r2SCAN+rVV10 gives the O(Te) defect in rhombohedral GeTe a shortest O–Ge separation, defect charge -3 of 1.90 Å, an O off-site displacement, q = -3 of 1.16 Å, a shortest O–Ge separation, defect charge -4 of 1.93 Å and an O off-site displacement, q = -4 of 1.34 Å.
r2SCAN+rVV10 predicts that rocksalt MgO with 1 Al_Mg and 1 N_O per 16 f.u. (lowest-energy configuration found, zero stress, space group I4mm, pseudocubic axes with a ≤ b ≤ c) (remark: not checked against measurements) has a cell parameter a of 4.180 Å, a unit-cell dimension b of 4.184 Å, a unit cell parameter c of 4.184 Å and a V/f.u. of 18.30 Å3.